Cu2ZnSnS4 (space group P-42c), In substituting for Sn, 1 in 4
functional: r2SCAN+rVV10
calculated maximum bandgap in the neighbourhood of the Fermi energy: 0.535 eV
calculated occupied-unoccupied gap: 0.000 eV

Mg2SnSiP4 (space group I-4, #82), (100) slab, 5.8 Å film
functional: N12-SX
calculated VBM–CBM gap: 1.61 eV

Y3Cu4Si4 (space group C2/m, #12), substitutional Co on the Cu site (CoCu), 1 in 12
functional: DFT-PBEsol
remark: doubtful
net μ_spin per cell: 0.248 Bohr magnetons
maximum spin magnetic moment on a single atom: 0.183 Bohr magnetons

Ti3NbFe2 (space group P4/mmm, #123), (110) slab, 6.2 Å film
functional: DFT (LDA)
remark: doubtful: it includes the strain energy of another functional's geometry
γ_surf: 2.66 J m-2

NbBr2I2 (space group Immm, #71), substitutional Se on the I site (SeI) (site 1 of 2), 1 in 16
functional: DFT (LDA)
net μ_spin per cell: 0.999 Bohr magnetons
maximum spin magnetic moment on a single atom: 0.295 Bohr magnetons

BaMn2C2 (space group I4/mmm), (100) surface, 8.9 Å film
functional: DFT (LDA)
DOS near E_F (about ±0.2 eV): 0.853 states/eV per atom
spin polarisation near the Fermi level: -30.56 %
maximum spin magnetic moment on a single atom: 1.499 Bohr magnetons

Sn3TeSe3 (space group P2_1/m, #11)
functional: optB86b-vdW
DOS near E_F (about ±0.4 eV): 0.381 states/eV per atom

Bi4Se2S (space group C2/m, #12)
functional: rev-vdW-DF2
V/N: 29.8 Å3/atom

L12 YPd3, (111) slab, 4.7 Å film
functional: DFT (r2SCAN)
remark: doubtful
work function Φ: 3.93 eV

ThZr3N4I4 (space group I4mm, #107)
functional: SevenNet-l3i5+D3(BJ) (machine-learned potential)
V/N: 22.9 Å3/atom

Hf2ZrSnSe8 (space group P2/m), neutral Se vacancy (site 4 of 4), 24-atom cell
functional: HSE06+D3(BJ)
DOS near E_F (about ±0.4 eV): 0.276 states/eV per atom

In7GaTe3Se5 (space group P3m1)
functional: M08-SO
calculated maximum bandgap in the neighbourhood of the Fermi energy: 1.926 eV
calculated occupied-unoccupied gap: 1.926 eV